Calculated properties

[RPBE] stolzite (PbWO₄), (001) slab, 11.6 Å thick film: electron affinity = 3.97 eV
[PET-OMat-S+D3(BJ) (machine-learned potential)] YBiSSe₂ (space group R3m), 2D slab, layer number N = 1: formation energy = -1.16 eV/atom
[SevenNet-l3i5 (machine-learned potential)] MoCrAl (space group I4mm), (110) slab, 11.0 Å thick film: surface energy = 1.94 J/m2
[GGA-PBE] LuYO₃ (space group P3m1), (112̄0) slab, 3.6 Å thick film: ionization energy = 4.72 eV
[MACE-MPA-0 (machine-learned potential)] TiBrCl (space group P4/nmm), neutral titanium-on-bromine antisite (Ti_Br), 24-atom supercell, referenced to the pure elements: formation energy = 2.33 eV
[MACE-MPA-0 (machine-learned potential)] MgCdSSe (space group R3m), (11-20) surface, 4.2 Å film: surface energy = 0.31 J/m2
[HSE06@PBE] CuPt-ordered In₀.₅Ga₀.₅P, (112̄0) slab, 4.0 Å thick film: ionization energy = 5.93 eV
[LDA] BiSb₃Se₃Te₃ (space group Pm) (remark: doubtful: it includes the strain energy of another functional's geometry): formation energy = -0.23 eV/atom